| Formula | Space group | Case | Theory | Remark | Result |
|---|---|---|---|---|---|
| cubic Y2O3 | Ia-3 | Ge-on-Y substitution next to an O vacancy, charge -2, spin 1/2, on the Y site with 6 O at a mean 2.28 Å, about C1 symmetry, nucleus: O with 4 Y at 2.19 to 2.32 Å, 3.43 Å from the atom with the most spin | r²SCAN on HSE06 geometries | - | C_Q(¹⁷O) -0.91 MHz; atomic spin population (Voronoi partitioning) 0.033 electrons |
| the aqueous cleavage of the Si-O bond of Si-OH at a corner of the cage Si4O6, whose other corners bear H (a cluster model of SiO2) by OH⁻ | - | 3 further explicit waters, etchant at 1 mol/L, associative path | ωB97M-V/C-PCM//B3LYP-D4 | this method missed its lab check | relative Gibbs energy of the post-reaction complex (25 °C, separated reactants as zero) -37.6 kJ/mol |
| o-HfO2 | Pca2_1 | C-on-O substitution next to a F-on-O substitution, charge +2, spin 1/2, on the O site with 3 Hf at a mean 2.10 Å and the O site with 3 Hf at a mean 2.10 Å, about C1 symmetry, nucleus: C with 1 O at 1.43 Å and 4 Hf at 2.17 to 2.85 Å, part of the defect and with the most spin | r²SCAN on HSE06 geometries | the electron may be partly the host's own | atomic spin population (Voronoi partitioning) 0.624 electrons |
| ordered Sc0.125Al0.875N | Cm | interstitial Ar, ordered alloy | r2SCAN | the spin is unsure; a lower state may be missing | number of unpaired electrons per defect of charge +1 1; number of unpaired electrons per defect of charge 0 0.0; m_loc(Ar), q = +1, PAW-sphere projection 0.13 Bohr magnetons |
| β-Ga2O3 | C2/m | Li on Ga's site next to S on O's site, charge -1, spin 1/2, on the Ga site with 4 O at a mean 1.84 Å and the O site with 3 Ga at a mean 1.91 Å, about Cs symmetry, nucleus: O with 3 Ga at 1.83 to 1.95 Å, 2.96 Å from the atom with the most spin, mean of 2 alike | r²SCAN on HSE06 geometries | this charge is never the stable one; in a test radical the isotropic part was over 25% off the all-electron value | a_iso(¹⁷O) -9.10 MHz; ¹⁷O anisotropic HFCC A_aniso (A∥ = A_iso + 2A_aniso) -4.66 MHz |
| amorphous Ga-Zn oxide (Ga:Zn = 2:1) | - | Zn atom (bonded to 4 O; to 3 O without the defect; 3.77 Å from the defect) at an O vacancy holding one H (charge -1; as H on metal; the missing O was bonded to 2 Ga and 1 Zn; nearest metals Ga at 1.4 Å, Zn at 1.8 Å, Ga at 2.2 Å, Ga at 3.1 Å and Ga at 3.2 Å) | r2SCAN | not checked against measurements; a learned potential made the glass; metals trap two of the electrons; without the cell's charged background, about 0.2 eV higher per unit of positive charge; with the core hole its sign may differ | initial-state Zn 1s core-level binding energy shift relative to the Zn average in the defect-free film 0.18 eV; initial-state ΔBE(Zn 1s) vs. the same atom without the defect -0.37 eV |
| Ag interstitial in a-Ta2N | - | inserted into the largest voids, then relaxed, average over sites | PBEsol on r²SCAN geometries | the same calculation in r2SCAN missed its lab check; a learned potential made the glass; other atoms move most in some hops; an estimate, as the glass settled further at some sites; single hops understate the barrier to diffusion | E_sol(TS) of the lowest-barrier hop, ref. bulk Ag 3.28 eV |
| Cu | Fm-3m | substitutional Ni-P pair (both on Cu sites), separated by 4.39 Å, their lattice sites by 4.37 Å, 2 host atoms adjacent to both, 108-site supercell | RPBE on rescaled r²SCAN geometries | the same calculation in r2SCAN missed its lab check on indium's pairs in Cu and Ag; may not be converged with the k-mesh | E_b (positive if bound) 0.003 eV |
| nitrided SiO2 on the polar faces of 4H-SiC | - | N atom (bonded to 1 H at 1.03 Å and 3 Si at 1.87 to 1.96 Å; bonded to the added H; 0.9 Å into the 4H-SiC from the interface at the C face (000-1) of 4H-SiC) at interstitial H (charge +1; 0.1 Å into the amorphous SiO2 from the interface at the C face (000-1) of 4H-SiC) in a stack | HSE06 | one small model of the interface | q_N (IAO, ground state) -0.85 e |
| amorphous HfO2 on amorphous Al2O3 | - | O atom (bonded to 3 Hf at 2.08 to 2.27 Å; 2.4 Å from the defect's centre; 4.4 Å into the amorphous HfO2 from the interface) at an O vacancy (charge +2; 5.1 Å into the amorphous HfO2 from the interface) in a stack | r²SCAN ΔSCF on HSE06 geometries | atoms' shifts narrowly missed their lab check; one small model of the interface; includes a wider rearrangement of the stack | O 1s chemical shift relative to the same atom in the absence of the defect 0.42 eV |
| alpha-Ge | - | interstitial Mn, at the measured lattice, charge +1, spin 2, about C3v symmetry, nucleus: Ge with 4 Ge at 2.43 to 2.53 Å and 1 Mn at 2.88 Å, 2.88 Å from the atom with the most spin, mean of 3 alike | HSE06 | the isotropic part lacks core polarization | ⁷³Ge hyperfine principal value A_1 (ordered by increasing magnitude) -0.73 MHz; ⁷³Ge principal hyperfine coupling constant of intermediate magnitude -1.69 MHz; largest-magnitude principal value of the ⁷³Ge hyperfine tensor -1.71 MHz |
| CH3CH2O adsorbed on CO-precovered Mo(110) with 10.7 CO per nm² | - | simulation cell of 1.12 nm² in the surface plane | rev-vdW-DF2 | this method missed its lab check on clean surfaces | formation energy E_f with respect to gaseous CH4, H2O and H2 0.66 eV; ΔΔE_ads vs. clean surface (positive = weaker binding) 0.82 eV |